Relaxed structures from a DFT study of interstitial H near the interface of Hf0.5Zr0.5O2/SiO2 on Si(001)

They can include metastable forms and reference structures, such as a clean host or a free molecule. Learned potentials proposed many of the starting structures, and made any amorphous part.

A periodic cell (H5Hf17O130Si122Zr16, charge -1), relaxed in r2SCAN:
290
Lattice="10.8885 0 0 0 10.8885 0 1.0861 -0.355 38.0228" pbc="T T T"
O 2.855 2.732 0.169
O 8.315 8.12 0.218
Si 4.034 3.859 0.286
Si 9.465 9.27 0.25
Si 1.592 1.733 0.423
Si 2.006 7.044 0.366
Si 4.106 9.389 0.417
Si 7.204 6.97 0.501
Si 7.511 1.801 0.568
Si 9.187 3.582 0.605
Si 0.246 8.149 1.534
Si 2.831 0.053 1.616
Si 8.493 0.024 1.71
Si 5.679 2.789 1.655
Si 3.032 5.467 1.722
Si 5.636 8.198 1.745
Si 8.315 5.386 1.802
Si 0.103 2.768 1.86
Si 4.277 1.382 2.976
Si 9.791 6.8 2.997
Si 1.532 9.531 2.997
Si 7.04 9.579 3.044
Si 1.565 4.163 3.073
Si 4.344 6.809 3.131
Si 9.785 1.298 3.198
Si 6.931 4.108 3.164
Si 5.635 0.032 4.385
Si 2.933 2.743 4.378
Si 8.352 2.71 4.446
Si 0.219 5.496 4.443
Si 2.915 8.194 4.39
Si 8.409 8.172 4.368
Si 5.649 5.473 4.537
Si 0.261 10.84 4.494
Si 1.611 1.377 5.791
Si 6.984 1.367 5.788
Si 4.255 4.086 5.805
Si 9.738 4.097 5.779
Si 7.063 6.843 5.807
Si 1.572 6.85 5.788
Si 4.289 9.548 5.766
Si 9.738 9.502 5.798
Si 8.366 0.001 7.119
Si 0.219 2.734 7.136
Si 5.64 2.736 7.144
Si 2.914 5.476 7.14
Si 5.666 8.197 7.142
Si 2.956 0.024 7.164
Si 8.397 5.456 7.168
Si 0.208 8.165 7.169
Si 4.317 1.386 8.532
Si 9.721 1.367 8.482
Si 1.565 4.12 8.5
Si 7.003 4.089 8.504
Si 4.299 6.815 8.498
Si 9.747 6.813 8.545
Si 1.573 9.535 8.505
Si 7.031 9.552 8.512
Si 11.061 -0.014 9.838
Si 2.958 2.791 9.848
Si 5.698 0.033 9.877
Si 8.352 2.714 9.859
Si 11.1 5.448 9.895
Si 5.652 5.452 9.87
Si 2.954 8.186 9.862
Si 8.371 8.182 9.889
Si 1.563 1.387 11.087
Si 9.686 4.088 11.209
Si 1.589 6.828 11.226
Si 6.992 6.82 11.235
Si 4.356 9.543 11.206
Si 7.032 1.368 11.297
Si 4.322 4.112 11.284
Si 9.71 9.544 11.277
Si 2.97 0.092 12.414
Si 11.063 2.662 12.452
Si 2.969 5.523 12.617
Si 8.34 5.463 12.592
Si 5.682 8.19 12.64
Si 11.115 8.181 12.59
Si 8.335 -0.029 12.708
Si 5.684 2.738 12.673
Si 1.535 4.049 13.725
Si 1.671 9.616 13.762
Si 4.284 1.318 13.943
Si 9.737 6.821 13.94
Si 9.785 1.332 13.95
Si 7.014 4.127 14.056
Si 4.257 6.929 14.06
Si 7.004 9.49 14.164
Si 2.635 2.529 15.083
Si 10.945 5.194 15.087
Si 0.563 0.193 15.184
Si 8.729 2.972 15.221
Si 3.282 8.782 15.239
Si 5.848 5.779 15.334
Si 5.099 10.409 15.255
Si 8.248 7.858 15.466
O 1.573 1.403 15.614
O 9.852 4.092 15.682
O 7.066 6.776 15.769
H 0.856 5.83 16.155
O 3.076 3.338 16.415
O 8.184 2.2 16.551
O 11.211 10.26 16.582
H 5.378 -0.044 16.653
O 5.097 5.446 16.736
O 2.495 8.661 16.699
O 8.926 8.131 16.936
Si 1.295 9.376 17.563
O 6.499 3.617 17.876
Si 7.866 2.761 18.046
Si 2.597 3.399 17.968
O 1.076 4.006 18.048
O 10.029 5.939 17.953
Si 5.318 4.691 18.147
Si 9.786 7.527 18.194
O 11.231 8.257 18.229
O 9.245 3.505 18.503
O 2.67 1.915 18.572
O 3.836 4.225 18.645
Si 10.517 4.537 18.641
O 1.989 10.279 18.705
O 7.423 1.576 19.019
O 5.938 5.628 19.304
Si 2.073 0.78 19.549
O 8.986 7.772 19.601
O 11.455 1.277 19.899
O 6.641 10.144 20.019
O 10.775 4.822 20.192
Si 7.521 0.607 20.306
O 9.118 0.308 20.447
Si 6.427 5.265 20.816
O 2.952 0.616 20.885
O 7.879 4.617 21.03
Si 10.385 1.075 21.078
Si 9.222 8.055 21.197
Hf 6.017 8.865 21.374
O 5.36 4.205 21.465
O 6.411 6.736 21.513
O 10.445 8.99 21.459
O 7.084 1.272 21.699
O 3.335 5.798 21.682
Zr 9.775 4.513 21.831
O 10.043 2.475 21.868
O 4.159 8.288 21.876
O 7.913 8.666 22.045
O 9.357 6.663 22.06
O 2.93 3.181 22.164
Si 3.963 4.406 22.221
O 1.58 7.686 22.157
O 11.031 0.311 22.353
Si 3.057 7.22 22.39
O 5.41 10.333 22.64
Hf 3.167 1.067 22.806
O 11.382 4.913 23.09
Zr 0.674 9.22 23.109
O 2.575 10.002 23.315
Zr 7.649 6.701 23.367
Hf 6.615 0.895 23.603
O 4.903 1.958 23.641
O 1.592 1.88 23.687
O 3.892 4.64 23.874
O 8.906 4.903 23.912
O 6.522 5.07 23.87
Hf 10.488 1.477 24.041
O 8.47 1.976 24.065
Hf 1.872 3.886 24.135
O 3.384 7.248 24.065
O 5.913 7.677 24.059
Zr 4.444 9.251 24.205
O 10.447 10.41 24.644
O 11.517 7.797 24.689
Zr 10.482 5.974 24.811
O 8.773 7.475 24.85
Hf 5.079 5.981 25.02
O 6.275 10.204 24.96
Zr 7.57 3.648 25.08
O 3.687 0.347 25.157
O 10.938 3.333 25.201
O 1.48 5.496 25.485
H 11.424 1.184 25.636
O 6.61 1.74 25.58
Zr 4.555 2.252 25.799
O 2.68 3.004 25.867
O 5.613 4.071 25.963
Hf 2.182 7.356 26.032
O 3.773 8.764 26.108
O 6.724 6.329 26.377
O 3.8 6.055 26.552
O 8.735 9.8 26.639
O 9.803 5.997 26.679
Hf 10.668 10.602 26.708
Zr 6.948 -0.211 26.828
Hf 8.353 7.622 26.85
O 1.311 9.193 26.876
Hf 0.877 2.741 27.047
O 8.003 3.776 26.993
Zr 3.115 10.497 27.053
O 9.919 1.543 27.189
O 1.642 0.849 27.368
O 4.78 0.921 27.409
O 6.579 8.841 27.641
Zr 6.487 4.964 27.946
O 1.85 6.862 28.05
O 9.96 7.892 28.142
O 7.305 1.184 28.268
O 2.208 3.704 28.35
O 10.423 3.951 28.251
Hf 8.901 2.581 28.533
O 4.886 3.653 28.46
Zr 3.303 5.435 28.504
O 8.028 6.177 28.624
Hf 9.968 5.873 28.834
O 5.168 6.415 28.915
O 10.627 10.34 28.89
Zr 11.7 8.542 29.021
O 2.837 9.575 28.98
Zr 5.602 1.891 29.259
Hf 5.751 8.336 29.442
O 7.261 3.504 29.503
O 11.645 1.94 29.628
O 5.392 10.47 29.721
O 3.694 1.479 29.941
O 11.09 6.94 30.214
Hf 2.31 2.938 30.265
O 9.137 1.842 30.412
O 2.856 5.083 30.416
O 7.343 8.19 30.465
Hf 3.595 10.344 30.61
Zr 10.832 0.452 30.668
O 9.552 4.637 30.817
O 4.457 8.481 31.025
O 0.904 9.366 30.967
O 5.83 2.483 31.344
Zr 7.893 3.225 31.515
O 1.974 0.828 31.705
O 1.064 3.695 31.788
Si 7.69 8.42 32.022
O 3.499 3.369 32.135
Si 10.573 4.497 32.052
O 7.083 4.962 32.177
Hf 11.155 7.858 32.197
O 2.396 7.216 32.339
O 9.163 7.885 32.279
O 9.857 0.111 32.431
O 7.435 9.971 32.392
Zr 2.509 5.178 32.532
Si 4.815 2.593 32.611
O 11.194 5.824 32.723
O 7.761 1.717 32.812
O 3.224 9.829 32.818
O 6.511 7.61 32.888
Si 8.375 0.247 33.043
O 4.258 1.123 33.037
Hf 4.063 7.953 33.038
Si 2.75 0.464 33.095
O 4.736 5.95 33.056
O 9.757 3.589 33.17
Si 6.381 5.957 33.197
O 5.42 3.33 33.943
O 11.204 8.7 34.014
O 1.925 0.77 34.421
O 2.42 5.207 34.511
O 7.182 5.832 34.62
O 8.216 0.036 34.669
Si 9.977 3.43 34.819
O 3.411 7.625 34.918
O 11.501 2.879 35.179
O 9.261 7.458 35.344
O 8.797 2.491 35.37
O 3.474 2.552 35.447
O 9.63 4.898 35.396
Si 10.759 8.133 35.439
Si 1.949 1.953 35.533
Si 5.099 2.812 35.464
Si 2.44 6.463 35.525
O 6.185 1.589 35.637
Si 8.486 6.053 35.567
Si 7.794 1.24 35.655
O 11.823 6.985 35.854
O 5.429 3.823 36.711
O 10.8 9.23 36.681
O 1.86 1.269 37.009
O 2.878 5.889 36.994
O 7.868 5.997 37.076
O 8.135 0.784 37.165
H 5.842 9.607 37.232
H 10.773 3.66 37.309
O 4.111 7.897 37.972

A periodic cell (H5Hf17O130Si122Zr16, charge -1), relaxed in r2SCAN:
290
Lattice="10.8885 0 0 0 10.8885 0 1.0861 -0.355 38.0228" pbc="T T T"
O 2.848 2.73 0.167
O 8.308 8.113 0.22
Si 4.028 3.856 0.287
Si 9.459 9.262 0.26
Si 1.587 1.728 0.421
Si 2.002 7.041 0.364
Si 4.1 9.386 0.417
Si 7.199 6.96 0.504
Si 7.508 1.794 0.558
Si 9.181 3.579 0.6
Si 0.243 8.144 1.538
Si 2.826 0.051 1.617
Si 5.675 2.782 1.65
Si 8.485 0.022 1.711
Si 3.026 5.466 1.722
Si 5.63 8.193 1.743
Si 8.311 5.381 1.806
Si 0.097 2.765 1.855
Si 4.271 1.382 2.976
Si 9.786 6.798 3.001
Si 1.526 9.531 2.999
Si 7.031 9.577 3.044
Si 1.557 4.162 3.071
Si 4.337 6.808 3.132
Si 9.778 1.299 3.197
Si 6.924 4.103 3.163
Si 5.628 0.033 4.386
Si 2.926 2.745 4.377
Si 8.346 2.71 4.448
Si 0.214 5.495 4.446
Si 2.909 8.195 4.392
Si 8.402 8.173 4.37
Si 5.643 5.473 4.537
Si 0.255 10.842 4.495
Si 1.603 1.381 5.791
Si 6.976 1.369 5.791
Si 4.246 4.09 5.806
Si 9.73 4.1 5.782
Si 7.055 6.846 5.808
Si 1.565 6.854 5.791
Si 9.731 9.507 5.8
Si 4.282 9.552 5.769
Si 8.359 0.006 7.124
Si 0.213 2.739 7.14
Si 5.631 2.741 7.145
Si 2.908 5.482 7.144
Si 5.66 8.202 7.145
Si 2.949 0.031 7.166
Si 8.39 5.462 7.17
Si 11.09 8.17 7.171
Si 4.309 1.394 8.535
Si 9.713 1.375 8.486
Si 1.558 4.129 8.504
Si 6.992 4.097 8.505
Si 4.291 6.824 8.503
Si 9.739 6.821 8.549
Si 1.565 9.544 8.506
Si 7.024 9.559 8.517
Si 11.053 -0.006 9.842
Si 5.691 0.042 9.882
Si 8.341 2.725 9.861
Si 2.951 2.8 9.853
Si 5.646 5.463 9.875
Si 11.094 5.459 9.899
Si 2.947 8.2 9.866
Si 8.364 8.191 9.896
Si 1.553 1.399 11.09
Si 9.671 4.105 11.21
Si 1.58 6.844 11.23
Si 6.984 6.831 11.245
Si 4.349 9.556 11.213
Si 7.024 1.379 11.302
Si 4.314 4.125 11.289
Si 9.703 9.555 11.285
Si 2.964 0.109 12.419
Si 11.043 2.674 12.446
Si 2.962 5.543 12.617
Si 8.334 5.48 12.606
Si 5.676 8.204 12.65
Si 11.107 8.194 12.601
Si 8.326 -0.017 12.716
Si 5.68 2.754 12.677
Si 1.51 4.074 13.704
Si 1.667 9.631 13.767
Si 4.276 1.342 13.947
Si 9.776 1.347 13.956
Si 9.725 6.843 13.962
Si 7.011 4.138 14.067
Si 4.253 6.943 14.069
Si 6.998 9.505 14.177
Si 2.617 2.568 15.059
Si 10.932 5.206 15.094
Si 0.562 0.215 15.185
Si 8.721 2.979 15.241
Si 3.281 8.802 15.243
Si 5.847 5.791 15.343
Si 5.092 10.432 15.259
Si 8.24 7.881 15.502
O 1.567 1.435 15.597
O 9.843 4.104 15.695
O 7.061 6.792 15.786
H 0.843 5.839 16.164
O 3.027 3.436 16.366
O 8.185 2.201 16.571
O 11.217 10.29 16.587
H 5.37 -0.023 16.658
O 5.095 5.443 16.738
O 2.5 8.689 16.706
O 8.902 8.161 16.981
Si 1.3 9.403 17.569
Si 2.557 3.45 17.922
O 6.465 3.586 17.879
O 1.044 4.067 18.044
O 9.993 5.977 17.993
Si 7.848 2.757 18.066
Si 5.303 4.681 18.147
Si 9.783 7.57 18.235
O 11.239 8.277 18.225
O 2.582 1.934 18.433
O 9.215 3.532 18.518
O 3.811 4.224 18.632
Si 10.485 4.566 18.656
O 1.98 10.303 18.719
O 7.422 1.576 19.053
O 5.937 5.616 19.294
Si 2.078 0.841 19.501
O 9.048 7.842 19.67
O 0.574 1.304 19.921
O 6.632 10.135 20.067
O 10.755 4.822 20.213
Si 7.516 0.595 20.337
O 9.122 0.303 20.451
O 3.051 0.797 20.768
Si 6.405 5.288 20.818
Si 10.381 1.077 21.082
O 7.851 4.62 21.053
Si 9.242 8.094 21.279
O 5.313 4.251 21.462
O 6.409 6.765 21.49
Hf 5.98 8.896 21.456
O 3.262 5.837 21.648
O 10.435 9.03 21.641
O 7.087 1.247 21.738
O 4.114 8.286 21.721
Zr 9.743 4.541 21.846
O 10.018 2.474 21.892
O 9.359 6.665 22.098
O 7.906 8.67 22.099
O 2.881 3.254 22.166
Si 3.917 4.473 22.212
O 1.557 7.745 22.235
Si 3.042 7.269 22.348
O 11.015 0.353 22.383
Hf 3.241 1.188 22.708
O 5.314 10.381 22.682
O 2.647 10.167 23.05
O 11.321 4.811 23.181
Zr 0.781 9.332 23.206
Zr 7.608 6.749 23.366
Hf 6.55 0.906 23.64
O 1.641 1.887 23.727
O 4.909 2.037 23.674
O 6.475 5.129 23.831
O 3.853 4.725 23.857
O 8.871 4.896 23.948
Hf 10.468 1.626 23.971
O 3.378 7.298 24.043
O 5.865 7.734 23.994
O 8.422 2.017 24.063
Hf 1.913 3.882 24.214
Zr 4.294 9.347 24.288
O 11.381 7.833 24.706
O 10.682 -0.171 24.809
Zr 10.442 6.019 24.818
O 8.716 7.464 24.883
O 6.285 10.177 24.948
Zr 7.505 3.667 25.015
Hf 5.049 6.05 24.999
H 2.322 9.273 25.014
O 3.774 0.333 25.209
O 11.029 3.133 25.31
O 1.433 5.548 25.488
O 6.574 1.714 25.644
O 2.727 3.043 25.946
O 5.603 4.108 25.892
Hf 2.17 7.456 25.947
Zr 4.592 2.271 26.051
O 3.998 8.674 26.334
O 6.684 6.314 26.372
O 3.744 6.024 26.526
O 8.657 9.737 26.592
O 9.793 5.997 26.708
Hf 10.529 10.484 26.839
Zr 6.803 10.589 26.829
O 7.995 3.749 26.942
Hf 8.305 7.582 26.876
O 1.49 0.797 26.957
O 1.206 9.106 27.002
Zr 3.018 10.374 26.955
O 9.956 1.512 27.109
Hf 0.942 2.721 27.187
O 4.792 0.687 27.48
O 6.606 8.749 27.706
Zr 6.45 4.872 27.865
O 4.987 3.28 28.143
O 1.856 6.922 28.08
O 9.887 7.892 28.22
O 7.362 1.062 28.265
O 10.403 3.92 28.291
Hf 8.87 2.522 28.442
O 2.278 3.746 28.386
Zr 3.229 5.547 28.482
O 7.972 6.096 28.612
Hf 9.911 5.841 28.858
O 5.154 6.296 28.906
O 10.572 10.35 28.948
O 2.728 9.684 28.996
Zr 11.656 8.511 29.079
Zr 5.661 1.726 29.284
O 0.911 1.865 29.458
O 7.241 3.428 29.468
Hf 5.75 8.228 29.458
O 5.431 10.394 29.785
O 3.741 1.456 29.978
O 11.084 6.883 30.237
Hf 2.373 2.931 30.275
O 9.237 1.896 30.357
O 2.954 5.045 30.438
O 7.323 8.087 30.504
Hf 3.603 10.32 30.601
Zr 10.864 0.495 30.67
O 9.505 4.667 30.832
O 4.387 8.401 30.975
O 11.728 9.35 31.008
O 5.804 2.518 31.334
Zr 7.88 3.24 31.468
O 1.971 0.834 31.703
O 1.03 3.683 31.693
Si 10.555 4.484 32.035
Si 7.68 8.383 32.046
O 3.453 3.321 32.198
O 7.073 4.957 32.179
Hf 11.135 7.832 32.227
O 2.369 7.197 32.349
O 9.144 7.835 32.323
O 9.86 0.133 32.408
O 7.452 9.948 32.364
Zr 2.49 5.16 32.521
Si 4.811 2.582 32.619
O 7.751 1.702 32.728
O 11.196 5.783 32.737
O 3.227 9.818 32.791
O 6.482 7.605 32.92
Si 8.372 0.245 33.008
O 4.279 1.097 33.036
Hf 4.048 7.93 33.029
Si 2.763 0.456 33.086
O 4.722 5.931 33.054
O 9.765 3.559 33.154
Si 6.365 5.941 33.209
O 5.425 3.32 33.947
O 11.19 8.696 34.027
O 1.938 0.754 34.414
O 2.423 5.192 34.506
O 8.199 0.046 34.633
O 7.174 5.814 34.626
Si 9.977 3.416 34.803
O 3.401 7.615 34.907
O 11.499 2.86 35.168
O 8.786 2.485 35.346
O 3.473 2.542 35.445
O 9.629 4.885 35.377
O 9.254 7.444 35.355
Si 1.95 1.938 35.528
Si 5.097 2.806 35.467
Si 2.436 6.448 35.52
Si 10.751 8.119 35.451
Si 7.789 1.234 35.644
O 6.181 1.582 35.641
Si 8.483 6.035 35.569
O 11.818 6.968 35.849
O 5.424 3.82 36.711
O 10.797 9.217 36.69
O 1.859 1.258 37.004
O 2.877 5.884 36.99
O 8.148 0.774 37.148
O 7.872 5.973 37.08
H 5.837 9.605 37.233
H 10.763 3.66 37.303
O 4.103 7.897 37.967

A periodic cell (H5Hf17O130Si122Zr16, charge -1), relaxed in r2SCAN:
290
Lattice="10.8885 0 0 0 10.8885 0 1.0861 -0.355 38.0228" pbc="T T T"
O 2.858 2.739 0.169
O 8.322 8.124 0.222
Si 4.035 3.869 0.292
Si 9.465 9.282 0.263
Si 1.593 1.743 0.423
Si 2.01 7.061 0.38
Si 4.114 9.401 0.434
Si 7.205 6.979 0.503
Si 7.513 1.808 0.569
Si 9.188 3.587 0.612
Si 0.247 8.16 1.546
Si 2.831 0.063 1.625
Si 8.488 0.031 1.72
Si 5.679 2.792 1.659
Si 3.031 5.474 1.729
Si 8.313 5.392 1.806
Si 5.64 8.202 1.758
Si 0.105 2.771 1.865
Si 4.279 1.387 2.986
Si 9.792 6.802 3.005
Si 1.536 9.537 3.009
Si 1.567 4.165 3.081
Si 4.347 6.81 3.141
Si 7.043 9.581 3.058
Si 9.787 1.3 3.205
Si 6.933 4.109 3.17
Si 5.635 0.033 4.396
Si 2.935 2.744 4.389
Si 2.917 8.194 4.4
Si 8.411 8.172 4.38
Si 8.354 2.71 4.455
Si 0.22 5.495 4.452
Si 5.65 5.471 4.547
Si 0.261 10.841 4.506
Si 1.613 1.375 5.802
Si 6.987 1.365 5.799
Si 4.258 4.084 5.818
Si 9.74 4.095 5.79
Si 1.574 6.847 5.798
Si 7.065 6.84 5.818
Si 4.292 9.546 5.778
Si 9.742 9.5 5.811
Si 8.367 -0.004 7.133
Si 0.22 2.729 7.149
Si 2.957 0.02 7.177
Si 5.642 2.731 7.157
Si 2.915 5.472 7.154
Si 8.398 5.451 7.18
Si 0.211 8.159 7.182
Si 5.668 8.192 7.155
Si 4.321 1.38 8.545
Si 9.724 1.359 8.496
Si 1.568 4.113 8.515
Si 7.007 4.082 8.519
Si 4.302 6.808 8.512
Si 1.577 9.528 8.519
Si 7.034 9.545 8.527
Si 9.751 6.805 8.559
Si 5.699 0.023 9.893
Si 11.063 -0.024 9.853
Si 8.355 2.703 9.874
Si 2.96 2.781 9.864
Si 5.655 5.443 9.885
Si 11.102 5.438 9.911
Si 2.957 8.177 9.878
Si 8.373 8.172 9.904
Si 1.568 1.374 11.103
Si 9.69 4.074 11.227
Si 1.592 6.817 11.242
Si 4.358 9.532 11.224
Si 7.035 1.356 11.314
Si 4.325 4.102 11.3
Si 6.996 6.808 11.253
Si 9.714 9.531 11.294
Si 2.969 0.076 12.436
Si 11.069 2.646 12.469
Si 8.341 5.446 12.61
Si 2.971 5.512 12.633
Si 11.118 8.167 12.609
Si 8.338 -0.044 12.725
Si 5.686 2.724 12.69
Si 5.686 8.178 12.658
Si 1.542 4.032 13.741
Si 1.673 9.598 13.789
Si 4.288 1.302 13.96
Si 9.794 1.31 13.966
Si 9.742 6.8 13.957
Si 7.016 4.109 14.077
Si 4.258 6.919 14.077
Si 7.012 9.473 14.184
Si 2.639 2.511 15.103
Si 10.95 5.171 15.105
Si 0.566 0.171 15.217
Si 8.735 2.948 15.235
Si 3.287 8.77 15.267
Si 5.107 10.395 15.274
Si 5.845 5.764 15.351
Si 8.254 7.833 15.485
O 1.574 1.388 15.627
O 9.858 4.068 15.698
O 7.065 6.759 15.785
H 0.867 5.803 16.172
O 3.075 3.312 16.441
O 8.2 2.164 16.561
O 11.228 10.251 16.624
H 5.387 -0.054 16.67
O 2.509 8.656 16.732
O 5.081 5.442 16.75
O 8.941 8.088 16.954
Si 1.307 9.36 17.607
O 6.509 3.613 17.834
Si 7.855 2.733 18.048
Si 2.606 3.353 17.998
O 10.054 5.89 17.958
O 1.08 3.952 18.088
Si 5.32 4.666 18.148
Si 9.804 7.477 18.207
O 11.241 8.223 18.245
O 9.237 3.464 18.531
O 2.687 1.867 18.592
O 3.847 4.189 18.661
Si 10.518 4.489 18.665
O 1.995 10.243 18.766
O 7.346 1.568 19.017
O 5.958 5.588 19.309
Si 2.137 0.745 19.619
O 8.994 7.678 19.614
O 6.679 10.051 19.922
O 0.654 1.252 20.032
O 9.183 0.268 20.202
Si 7.568 0.506 20.215
O 10.759 4.788 20.219
Si 6.408 5.225 20.833
O 3.047 0.589 20.926
Si 10.334 1.012 21.051
O 7.86 4.59 21.093
Si 9.249 7.99 21.201
Hf 6.032 8.813 21.309
O 10.481 8.919 21.417
O 5.316 4.196 21.465
O 6.392 6.705 21.514
O 3.291 5.787 21.647
O 7.262 1.072 21.68
O 9.972 2.417 21.84
Zr 9.774 4.466 21.86
O 4.157 8.258 21.91
O 7.922 8.612 22.015
O 2.899 3.158 22.1
O 9.386 6.62 22.115
Si 3.902 4.393 22.202
O 1.558 7.666 22.177
O 10.732 0.203 22.399
Si 3.034 7.19 22.389
O 5.485 10.239 22.593
Hf 3.193 1.15 22.864
Zr 0.681 9.229 23.102
O 11.329 4.748 23.204
O 2.536 10.005 23.257
Zr 7.615 6.665 23.364
O 5.133 1.935 23.471
Hf 6.694 0.793 23.568
O 1.432 1.827 23.565
O 3.849 4.658 23.854
O 6.47 5.05 23.854
Hf 10.388 1.534 23.993
O 8.402 2.026 24.029
O 8.868 4.887 23.971
O 3.347 7.223 24.067
O 5.885 7.632 24.067
Zr 4.417 9.22 24.106
H 3.333 2.518 24.205
Hf 1.889 3.728 24.293
O 11.481 7.838 24.689
Zr 10.466 6.013 24.774
O 8.737 7.489 24.833
O 10.627 10.638 24.828
O 6.208 10.141 24.948
O 3.704 0.357 25
Zr 7.485 3.63 25.048
Hf 5.027 5.967 25.003
O 11 3.042 25.346
O 1.409 5.488 25.519
O 6.578 1.674 25.591
Zr 4.501 2.264 25.612
O 5.564 4.055 25.964
O 3.684 8.806 26.043
O 2.651 3.062 26.14
Hf 2.145 7.341 26.051
O 6.699 6.307 26.357
O 3.783 6.089 26.573
O 8.578 9.78 26.586
O 9.789 6.018 26.663
Zr 6.755 -0.216 26.814
Hf 8.288 7.617 26.824
Hf 10.492 10.433 26.848
O 1.421 0.785 26.93
O 1.244 9.126 26.923
Zr 3.013 10.517 26.921
O 7.965 3.77 26.962
O 9.893 1.46 27.149
Hf 0.9 2.728 27.262
O 4.667 0.903 27.356
O 6.491 8.804 27.631
Zr 6.467 4.964 27.926
O 1.87 6.891 28.104
O 9.944 7.963 28.093
O 7.233 1.156 28.269
O 10.337 3.937 28.287
Hf 8.826 2.526 28.442
O 4.849 3.714 28.512
O 2.138 3.849 28.488
Zr 3.337 5.495 28.56
O 8.009 6.196 28.603
Hf 9.938 5.888 28.802
O 5.197 6.436 28.93
O 2.761 9.722 28.912
Zr 11.709 8.534 29.041
O 10.59 10.347 28.96
Zr 5.548 1.921 29.229
O 0.903 1.878 29.45
O 7.247 3.498 29.47
Hf 5.755 8.355 29.457
O 5.362 10.479 29.705
O 3.693 1.515 29.968
O 11.042 6.964 30.207
Hf 2.335 2.986 30.31
O 9.225 1.906 30.35
O 2.945 5.139 30.494
O 7.364 8.229 30.461
Hf 3.56 10.366 30.573
Zr 10.861 0.513 30.663
O 9.509 4.703 30.832
O 4.385 8.488 30.981
O 0.944 9.389 30.977
O 5.804 2.537 31.326
Zr 7.884 3.273 31.463
O 1.954 0.894 31.707
O 1.021 3.728 31.731
Si 10.545 4.543 32.046
Si 7.693 8.45 32.021
O 3.462 3.378 32.195
O 7.061 4.982 32.171
Hf 11.151 7.898 32.209
O 9.159 7.911 32.3
O 9.857 0.132 32.393
O 2.373 7.25 32.363
O 7.431 9.999 32.391
Si 4.814 2.623 32.614
Zr 2.492 5.211 32.552
O 7.776 1.749 32.739
O 11.194 5.853 32.724
O 3.211 9.867 32.794
O 6.497 7.639 32.865
Si 8.377 0.283 33.014
O 4.269 1.145 33.032
Hf 4.048 7.989 33.031
Si 2.755 0.504 33.085
O 4.725 5.987 33.066
O 9.761 3.623 33.172
Si 6.37 5.987 33.192
O 5.429 3.353 33.945
O 11.195 8.74 34.021
O 1.93 0.802 34.414
O 2.422 5.24 34.53
O 8.228 0.091 34.641
O 7.187 5.871 34.607
Si 9.98 3.466 34.818
O 3.41 7.665 34.915
O 11.503 2.907 35.178
O 8.791 2.533 35.364
O 3.478 2.577 35.447
O 9.636 4.934 35.395
O 9.259 7.492 35.351
Si 10.756 8.168 35.448
Si 1.952 1.979 35.533
Si 5.104 2.835 35.466
Si 2.444 6.503 35.534
O 6.191 1.612 35.636
Si 8.486 6.085 35.566
Si 7.801 1.274 35.65
O 11.826 7.025 35.856
O 5.432 3.841 36.718
O 10.795 9.258 36.695
O 1.863 1.289 37.005
O 2.879 5.922 36.999
O 7.864 6.019 37.072
O 8.151 0.803 37.153
H 5.854 9.618 37.25
H 10.771 3.662 37.313
O 4.118 7.911 37.987
